Simulation summary

crystal, space group, functional, position of the ⁴A_2(⁴F) → ⁴T_1(⁴F) band of Co²⁺ [eV], d–d excitation energy to the ⁴T_1(P) state of Co(II) [eV]
wurtz-stannite HgCu2SiS4, -, NEVPT2, 0.74, 2.33
ordered Mg0.25Zn0.75Te, #121, NEVPT2, 0.7, 2.27